Calculated properties

AgMg6ScS8 (space group Fm-3m) was studied in the study of doping limits (r2SCAN, against HSE06's band edges), where its p-type Fermi-level pinning energy above the valence-band maximum equals 1.10 eV, its n-type doping limit below the conduction band minimum equals 1.89 eV and its min(n-type doping limit below CBM, p-type doping limit above VBM) equals 1.10 eV.
ZrAl4C4 (space group P-3m1) was studied in the study of doping limits (r2SCAN, against HSE06's band edges), where its p-type Fermi-level pinning energy above the valence-band maximum equals 0.18 eV and its n-type doping limit below the conduction band minimum equals -1.51 eV.
Within the study of doping limits (r2SCAN, against HSE06's band edges), K4Mg3ZnP4 (space group P-42m) is found to have a p-type Fermi-level pinning energy above the valence-band maximum of -0.21 eV, an n-type doping limit below the conduction band minimum of 0.14 eV and a larger of the doping-limit offsets E_C − E_lim(n) and E_lim(p) − E_V of 0.14 eV.
Within the study of doping limits (r2SCAN, against HSE06's band edges), MgZn2Se3 (space group Cmc2_1) is found to have a p-type Fermi-level pinning energy above the valence-band maximum of -0.17 eV, an n-type doping limit below the conduction band minimum of -0.02 eV and a larger of the doping-limit offsets E_C − E_lim(n) and E_lim(p) − E_V of -0.02 eV.
Within the study of doping limits (r2SCAN, against HSE06's band edges), NaCd2GaTe4 (space group Pmn2_1) is found to have a p-type Fermi-level pinning energy above the valence-band maximum of 0.71 eV and an n-type doping limit below the conduction band minimum of 0.38 eV.
Within the study of doping limits (r2SCAN, against HSE06's band edges), HfSn2O6 (space group P42/mnm) is found to have a p-type Fermi-level pinning energy above the valence-band maximum of 0.59 eV and an n-type doping limit below the conduction band minimum of -0.55 eV.
Ge2TeSe (space group P63mc) was studied in the study of doping limits (r2SCAN+rVV10, against HSE06's band edges), where its p-type Fermi-level pinning energy above the valence-band maximum equals -0.88 eV.
Within the study of doping limits (r2SCAN, against HSE06's band edges), ordered Mg0.5Zn0.5O (space group P4/mmm) is found to have a p-type Fermi-level pinning energy above the valence-band maximum of 0.18 eV and an n-type doping limit below the conduction band minimum of 0.26 eV.
K2PdC2 (space group P-3m1) was studied in the study of doping limits (r2SCAN, against HSE06's band edges), where its p-type Fermi-level pinning energy above the valence-band maximum equals 1.06 eV, its n-type doping limit below the conduction band minimum equals -0.78 eV and its min(n-type doping limit below CBM, p-type doping limit above VBM) equals -0.78 eV.
rock-salt BaS (space group Fm-3m) was studied in the study of doping limits (r2SCAN, against HSE06's band edges), where its p-type Fermi-level pinning energy above the valence-band maximum equals -0.07 eV, its n-type doping limit below the conduction band minimum equals -1.53 eV and its larger of the doping-limit offsets E_C − E_lim(n) and E_lim(p) − E_V equals -0.07 eV.
LiMg2Al9Sb8Te4 (space group I222) was studied in the study of doping limits (r2SCAN+rVV10, against HSE06's band edges), where its p-type Fermi-level pinning energy above the valence-band maximum equals 0.86 eV, its n-type doping limit below the conduction band minimum equals 0.65 eV and its min(n-type doping limit below CBM, p-type doping limit above VBM) equals 0.65 eV.
KScTe2 (space group R-3m) was studied in the study of doping limits (r2SCAN+rVV10, against HSE06's band edges), where its p-type Fermi-level pinning energy above the valence-band maximum equals -0.76 eV and its n-type doping limit below the conduction band minimum equals -0.72 eV.
CaTa2O6 (space group P-31m) was studied in the study of doping limits (r2SCAN, against HSE06's band edges), where its p-type Fermi-level pinning energy above the valence-band maximum equals 1.80 eV and its n-type doping limit below the conduction band minimum equals 0.46 eV.
Cu2SiTe3 (space group Cc) was studied in the study of doping limits (r2SCAN, against HSE06's band edges), where its p-type Fermi-level pinning energy above the valence-band maximum equals -0.67 eV and its n-type doping limit below the conduction band minimum equals 0.39 eV.
ordered Mg0.5Cd0.5S (space group P-4m2) was studied in the study of doping limits (r2SCAN, against HSE06's band edges), where its p-type Fermi-level pinning energy above the valence-band maximum equals 0.26 eV and its n-type doping limit below the conduction band minimum equals -0.46 eV.
Cs2Ca2BiSb (space group P4mm) was studied in the study of doping limits (r2SCAN+rVV10, against HSE06's band edges), where its p-type Fermi-level pinning energy above the valence-band maximum equals 0.03 eV and its n-type doping limit below the conduction band minimum equals -0.69 eV.
ordered In0.25Al0.75N (space group I-42m) was studied in the study of doping limits (r2SCAN, against HSE06's band edges), where its p-type Fermi-level pinning energy above the valence-band maximum equals 0.32 eV, its n-type doping limit below the conduction band minimum equals -0.73 eV and its larger of the doping-limit offsets E_C − E_lim(n) and E_lim(p) − E_V equals 0.32 eV.
CdZnSeS (space group I212121) was studied in the study of doping limits (r2SCAN+rVV10, against HSE06's band edges), where its p-type Fermi-level pinning energy above the valence-band maximum equals -0.26 eV, its n-type doping limit below the conduction band minimum equals -0.44 eV and its larger of the doping-limit offsets E_C − E_lim(n) and E_lim(p) − E_V equals -0.26 eV.
Hf2N2Te (space group Immm) was studied in the study of doping limits (r2SCAN, against HSE06's band edges), where its p-type Fermi-level pinning energy above the valence-band maximum equals -0.62 eV.
Al2CO (space group Pna2_1) was studied in the study of doping limits (r2SCAN, against HSE06's band edges), where its p-type Fermi-level pinning energy above the valence-band maximum equals 1.16 eV and its n-type doping limit below the conduction band minimum equals 0.95 eV.
Within the study of doping limits (r2SCAN, against HSE06's band edges), RhTaO4 (space group I4_1md) is found to have a p-type Fermi-level pinning energy above the valence-band maximum of 0.70 eV, an n-type doping limit below the conduction band minimum of 1.08 eV and a min(n-type doping limit below CBM, p-type doping limit above VBM) of 0.70 eV.
Within the study of doping limits (r2SCAN, against HSE06's band edges), pyrochlore Cd2Ta2O7 is found to have a p-type Fermi-level pinning energy above the valence-band maximum of 1.60 eV and an n-type doping limit below the conduction band minimum of -0.31 eV.
Within the study of doping limits (r2SCAN, against HSE06's band edges), Cu2MgHfO4 (space group P2/m) is found to have a p-type Fermi-level pinning energy above the valence-band maximum of 0.11 eV and an n-type doping limit below the conduction band minimum of 2.14 eV.
Zn4PS2Br (space group Pmn2_1) was studied in the study of doping limits (r2SCAN, against HSE06's band edges), where its p-type Fermi-level pinning energy above the valence-band maximum equals 0.99 eV, its n-type doping limit below the conduction band minimum equals 1.14 eV and its min(n-type doping limit below CBM, p-type doping limit above VBM) equals 0.99 eV.